Computed values

With LAK on r2SCAN geometries, we obtain for a Zn atom (bonded to 4 O; 2.47 Å from the defect) at interstitial H (charge +1; as a hydroxyl; nearest metals Zn at 2.3 Å, Zn at 2.4 Å, Zn at 2.5 Å, Zn at 2.6 Å and In at 2.7 Å) in In-Ga-Zn oxide (amorphous, 1:1:4 metal atomic ratio) (remark: such values missed their lab check; a learned potential made the glass) a quadrupole coupling C_Q of ⁶⁷Zn of -18.0 MHz.
Calculations on a Zn atom (bonded to 4 O at 1.94 to 1.99 Å) in non-crystalline InGaZnO4 formed by cooling at 3 kelvin per picosecond (melt-quench model no. 2, without defects) with r2SCAN with semicore states (remark: such values missed their lab check; a learned potential made the glass) yield a quadrupole coupling C_Q of ⁶⁷Zn of 20.6 MHz.
Calculations on a Zn atom (bonded to 5 O at 2.02 to 2.12 Å) in In-Ga-Zn oxide (amorphous, 5:1:6 metal atomic ratio) (melt-quench model no. 3, without defects) with r2SCAN (remark: such values missed their lab check; a learned potential made the glass) yield a quadrupole coupling C_Q of ⁶⁷Zn of 11.8 MHz and a field-gradient asymmetry η of 0.65.
With HSE06 on r2SCAN geometries, we obtain for a Zn atom (bonded to 5 O at 1.99 to 2.14 Å) in In-Ga-Zn oxide (amorphous, 5:1:3 metal atomic ratio) (melt-quench model no. 3, without defects) (remark: such values missed their lab check; a learned potential made the glass) a quadrupole coupling C_Q of ⁶⁷Zn of 16.8 MHz.
With LAK on r2SCAN geometries, we obtain for a Zn atom (neighbours O at 1.99, 2.06, 2.09 and 2.44 Å; H at 1.71 Å; nearest metal Zn at 2.85 Å; 1.71 Å from the defect) at interstitial H (charge -1; as H on metal; nearest metals Zn at 1.7 Å, In at 1.9 Å, In at 2.8 Å, Zn at 3.0 Å and Zn at 3.2 Å) in amorphous In-Ga-Zn oxide (In:Ga:Zn = 3:1:2) (remark: such values missed their lab check; a learned potential made the glass; usually not the lowest form at this charge; includes a lasting rearrangement of the glass) a quadrupole coupling C_Q of ⁶⁷Zn of -13.5 MHz and a field-gradient asymmetry η of 0.13.
With LAK on r2SCAN geometries, we obtain for a Zn atom (bonded to 4 O; 3.42 Å from the defect) at interstitial H (charge -1; as a hydroxyl; nearest metals Zn at 2.4 Å, Ga at 2.4 Å, Zn at 2.6 Å, Ga at 2.9 Å and Zn at 3.2 Å) in In-Ga-Zn oxide (amorphous, 1:3:6 metal atomic ratio) (remark: such values missed their lab check; a learned potential made the glass; it may ionize in a larger cell; metals trap two of the electrons, and in HSE06 such forms are almost never as stable as charge +1; the sign means little, as η is near 1) a quadrupole coupling C_Q of ⁶⁷Zn of -19.5 MHz.
Calculations on a Zn atom (bonded to 4 O; 2.70 Å from the defect) at interstitial H (charge -1; as a hydroxyl; nearest metals In at 2.3 Å, Zn at 2.4 Å, Zn at 2.6 Å, In at 2.7 Å and Zn at 2.7 Å) in amorphous indium zinc oxide with an atomic In:Zn ratio of 1:3 with r2SCAN (remark: such values missed their lab check; a learned potential made the glass; it may ionize in a larger cell; metals trap two of the electrons, and in HSE06 such forms are almost never as stable as charge +1) yield a quadrupole coupling C_Q of ⁶⁷Zn of 25.6 MHz and a field-gradient asymmetry η of 0.36.
Calculations on a Zn atom (bonded to 4 O; 3.80 Å from the defect) at an O vacancy (charge +2; the missing O was bonded to 2 Ga and 2 Zn; nearest metals Ga at 1.8 Å, Ga at 2.4 Å, Zn at 2.5 Å, Zn at 2.8 Å and Zn at 2.8 Å) in amorphous Ga-Zn oxide (Ga:Zn = 1:1) with HSE06 on r2SCAN geometries (remark: such values missed their lab check; a learned potential made the glass; includes a lasting rearrangement of the glass) yield a quadrupole coupling C_Q of ⁶⁷Zn of -23.3 MHz.
Calculations on a Zn atom (bonded to 4 O; 3.10 Å from the defect) at interstitial H (charge +1; as a hydroxyl; nearest metals In at 2.3 Å, In at 2.6 Å, In at 2.7 Å, In at 2.7 Å and Ga at 3.0 Å) in In-Ga-Zn oxide (amorphous, 2:2:1 metal atomic ratio) with r2SCAN (remark: such values missed their lab check; a learned potential made the glass; includes a lasting rearrangement of the glass) yield a quadrupole coupling C_Q of ⁶⁷Zn of 19.6 MHz and a field-gradient asymmetry η of 0.24.
With LAK on r2SCAN geometries, we obtain for a Zn atom (bonded to 4 O; 3.97 Å from the defect) at interstitial H (charge -1; as a hydroxyl; nearest metals Ga at 2.3 Å, Zn at 2.3 Å, Zn at 2.4 Å, Zn at 2.6 Å and Zn at 2.7 Å) in amorphous Ga-Zn oxide (Ga:Zn = 1:2) (remark: such values missed their lab check; a learned potential made the glass; metals trap two of the electrons, and in HSE06 such forms are almost never as stable as charge +1; includes a lasting rearrangement of the glass) a quadrupole coupling C_Q of ⁶⁷Zn of 36.5 MHz.
Calculations on a Zn atom (bonded to 4 O; 3.75 Å from the defect) at an O vacancy (charge +2; the missing O was bonded to 2 Ga and 1 Zn; nearest metals Zn at 2.1 Å, Ga at 2.3 Å, Ga at 2.8 Å, Zn at 3.1 Å and In at 3.1 Å) in In-Ga-Zn oxide (amorphous, 2:1:2 metal atomic ratio) with HSE06 on r2SCAN geometries (remark: such values missed their lab check; a learned potential made the glass) yield a quadrupole coupling C_Q of ⁶⁷Zn of -21.7 MHz.
With HSE06 on r2SCAN geometries, we obtain for a Zn atom (bonded to 5 O; 2.86 Å from the defect) at interstitial H (charge +1; as a hydroxyl; nearest metals Ga at 2.4 Å, Zn at 2.6 Å, In at 2.6 Å, Ga at 2.7 Å and Zn at 2.9 Å) in In-Ga-Zn oxide (amorphous, 1:3:2 metal atomic ratio) (remark: such values missed their lab check; a learned potential made the glass) a quadrupole coupling C_Q of ⁶⁷Zn of 21.8 MHz.
With r2SCAN, we obtain for a Zn atom (bonded to 4 O; 2.63 Å from the defect) at an O vacancy (charge +2; the missing O was bonded to 2 In and 1 Ga; nearest metals In at 2.3 Å, In at 2.3 Å, Ga at 2.4 Å, Zn at 2.6 Å and Zn at 3.4 Å) in amorphous In-Ga-Zn oxide (In:Ga:Zn = 4:2:3) (remark: such values missed their lab check; a learned potential made the glass) a quadrupole coupling C_Q of ⁶⁷Zn of 20.7 MHz and a field-gradient asymmetry η of 0.44.
With LAK on r2SCAN geometries, we obtain for a Zn atom (bonded to 5 O; to 4 O without the defect; 2.55 Å from the defect) at an O vacancy holding two H (charge +2; as one H on metal and a hydroxyl; the missing O was bonded to 1 In, 1 Ga and 2 Zn; nearest metals In at 2.0 Å, Zn at 2.2 Å, Zn at 2.4 Å, Ga at 2.6 Å and Zn at 3.5 Å) in In-Ga-Zn oxide (amorphous, 1:1:2 metal atomic ratio) (remark: such values missed their lab check; a learned potential made the glass; includes a lasting rearrangement of the glass) a quadrupole coupling C_Q of ⁶⁷Zn of -24.2 MHz.
With LAK on r2SCAN geometries, we obtain for a Zn atom (bonded to 5 O; 3.70 Å from the defect) at an O vacancy holding one H (charge -1; as H on metal; the missing O was bonded to 2 In and 1 Ga; nearest metals Ga at 1.5 Å, In at 1.7 Å, In at 2.3 Å, Ga at 3.8 Å and In at 3.9 Å) in In-Ga-Zn oxide (amorphous, 2:1:1 metal atomic ratio) (remark: such values missed their lab check; a learned potential made the glass; metals trap two of the electrons, and in HSE06 such forms are almost never as stable as charge +1) a quadrupole coupling C_Q of ⁶⁷Zn of -10.8 MHz.
Calculations on a Zn atom (neighbours O at 1.92, 1.98 and 2.00 Å; H at 1.71 Å; nearest metal Zn at 2.85 Å; 1.71 Å from the defect) at an O vacancy holding one H (charge +1; as H on metal; the missing O was bonded to 4 Zn; nearest metals Zn at 1.8 Å, Zn at 1.8 Å, Zn at 2.4 Å, Zn at 2.9 Å and Zn at 3.1 Å) in amorphous In-Zn oxide (In:Zn = 1:5) with LAK on r2SCAN geometries (remark: such values missed their lab check; a learned potential made the glass) yield a quadrupole coupling C_Q of ⁶⁷Zn of -10.6 MHz and a field-gradient asymmetry η of 0.72.
Calculations on a Zn atom (bonded to 4 O; 3.53 Å from the defect) at an O vacancy (charge 0; the missing O was bonded to 2 In and 2 Zn; nearest metals In at 2.0 Å, Zn at 2.0 Å, Zn at 2.1 Å, In at 2.4 Å and Zn at 3.4 Å) in amorphous In-Zn oxide (In:Zn = 1:2) with HSE06 on r2SCAN geometries (remark: such values missed their lab check; a learned potential made the glass; it may ionize in a larger cell; the sign means little, as η is near 1) yield a quadrupole coupling C_Q of ⁶⁷Zn of 20.1 MHz.
Calculations on a Zn atom (bonded to 4 O; 2.31 Å from the defect) at interstitial H (charge -1; as H on metal; nearest metals In at 1.7 Å, In at 2.2 Å, Zn at 2.3 Å, Zn at 3.4 Å and In at 3.5 Å) in amorphous In-Ga-Zn oxide (In:Ga:Zn = 10:1:1) with HSE06 on r2SCAN geometries (remark: such values missed their lab check; a learned potential made the glass; usually not the lowest form at this charge; includes a lasting rearrangement of the glass) yield a quadrupole coupling C_Q of ⁶⁷Zn of 18.1 MHz.
Calculations on a Zn atom (bonded to 4 O; 3.81 Å from the defect) at interstitial H (charge -1; as a hydroxyl; nearest metals Zn at 2.4 Å, Zn at 2.4 Å, Zn at 2.6 Å, Zn at 2.6 Å and Zn at 2.7 Å) in amorphous gallium zinc oxide with an atomic Ga:Zn ratio of 1:5 with LAK on r2SCAN geometries (remark: such values missed their lab check; a learned potential made the glass; metals trap two of the electrons, and in HSE06 such forms are almost never as stable as charge +1; includes a lasting rearrangement of the glass) yield a quadrupole coupling C_Q of ⁶⁷Zn of 39.1 MHz.